Calculated properties

Compound  Space group  Functional  Remark  Formation energy from the elements [eV atom⁻¹]
Ta3NbAsBi3  Cm, monoclinic  r²SCAN+SOC  doubtful: it includes the strain energy of another functional's geometry  0.2
W2Ta2Si7Ge  I4mm  optB88-vdW  -  -0.1
Ge$_{2}$LaNbO$_{6}$  R3, no. 146  rVV10  -  -2.4
Zr$_{2}$VMo$_{2}$  R-3m, no. 166  BLYP  -  0.0
Zr$_{2}$Ti$_{2}$PbSb  I4mm, no. 107  WC  doubtful: it includes the strain energy of another functional's geometry  -0.5
HfZrAg$_{2}$Cu$_{2}$Al$_{2}$  P-4m2, no. 115  r²SCAN+SOC  -  -0.2
SrCdAg5  I-4m2  PET-OMat-S (machine-learned potential)  -  -0.2
YCo$_{2}$Si$_{2}$  I4/mmm, no. 139  WC  -  -0.9
CdAlB$_{4}$  P6/mmm, no. 191  DFT (r2SCAN)  -  0.2
CdBi$_{4}$Sb$_{4}$Se  R3m, no. 160  vdW-DF3-opt2  doubtful: it includes the strain energy of another functional's geometry  0.1
Sc2InAl2N5  C2/m  r²SCAN+D3(BJ)-ATM  doubtful: it includes the strain energy of another functional's geometry  -1.4
Sc$_{2}$RuPt  P4/mmm, no. 123  AM05  -  -0.9